DFT results

With DFT (PBEsol), we obtain for Au substituting for Zr in reidite (ZrSiO4) [I41/a] (1 in 8) a substitution energy E_sub of 13.69 eV. Calculations on La4AgAuSi4 (lanthanum silver gold silicide) [Cm, No. 8] with DFT (r2SCAN) yield a mean atomic volume of 24.4 Å3/atom. With hybrid DFT (HSE06), we obtain for the (001) surface of Nb8Pd [Fmmm] (13.7 Å film) a D(E) averaged from about 0.2 eV below to about 0.2 eV above EF of 0.867 states/eV per atom. With DFT (PBEsol), we obtain for a (001) slab of Y-Al compound YAl [Cmcm, No. 63] (thickness t = 4.4 Å) a work function Φ of 3.37 eV. Calculations on a (110) slab of V-Ir-Cu-Ga compound VIrCuGa [F-43m, No. 216] (thickness t = 6.3 Å) with hybrid DFT (HSE06) yield a calculated bandgap energy of 0.00 eV. Calculations on a neutral O vacancy (3-fold site) in MnHfAs2O8 [I-4m2] (36-atom cell) with DFT (PBEsol) (remark: not the ground state) yield a total spin moment per cell of 15 μB and a maximum site-projected spin moment of 4.313 μB. Calculations on the (100) surface of PdGaAl [I4mm] (8.3 Å film) with r²SCAN+D3(BJ)-ATM yield a D(E) averaged from about 0.2 eV below to about 0.2 eV above EF of 0.261 states/eV per atom. Calculations on SrSnS3 (strontium tin sulfide) [R-3, No. 148] with DFT (PBEsol) yield an enthalpy of formation of -1.09 eV/atom. Calculations on the (110) RbKBrI surface [P4/mmm, No. 123] (thickness t = 13.8 Å) with DFT (LDA) yield an EA of 2.17 eV. Calculations on a (11-20) slab of ScAuSi (scandium gold silicide) [P-6m2, No. 187] (thickness t = 4.2 Å) with DFT (r2SCAN) yield a D(E) averaged from about 0.2 eV below to about 0.2 eV above EF of 0.731 states/eV per atom. With MACE-MPA-0 (machine-learned potential), we obtain for trirutile ZnTa2O6 an enthalpy of formation of -2.71 eV/atom. With DFT (PBEsol), we obtain for Ga replacing Sn in Mn-Co-Sn compound MnCo2Sn [Fm-3m, No. 225] (dopant: Ga, 25%) a D(E) averaged from about 0.4 eV below to about 0.4 eV above EF of 0.514 states/eV per atom, a spin polarisation near the Fermi level of 49.74 %, a total spin moment per cell of 19.11 μB and a maximum site-projected spin moment of 3.263 μB. With r²SCAN+D3(BJ), we obtain for Ti3S4Se2 [P3m1, No. 156] a lattice constant a of 3.441 Å and a c-axis length of 17.52 Å. With DFT (r2SCAN), we obtain for the (001) surface of Ta5NbW6 [Immm] (20.4 Å film) a ⟨dNN⟩ of 2.769 Å, a slab thickness between the outermost nuclei of 18.17 Å and a smallest interatomic separation of 2.742 Å. Calculations on Ti2W2AlC3 (titanium tungsten aluminum carbide) [P63mc, No. 186] with DFT (PBEsol) yield a K0 of 238 GPa. Calculations on Sn4Zn4Te3Se5 [Cmm2] with rev-vdW-DF2 yield a Te–neighbour distance averaged over the 4 closest atoms of 2.937 Å.